B2 CoGa in Pm-3m, at 6 GPa / r2SCAN / lattice constant a: 2.817 Å / density: 9.553 g/cm³ / mean distance to the nearest neighbour: 2.440 Å / shortest distance from Co to its first shell of neighbours: 2.440 Å / longest distance from Co to its first shell of neighbours: 2.440 Å / change in volume: -2.761 %; vs lab value: CoGa (CsCl (B2) type, Pm-3m) at ambient pressure: a = 2.87 Å
Al4S4BrClI2 in P1 / rVV10 (remark: without LO-TO splitting) / top optical phonon: 519 cm-1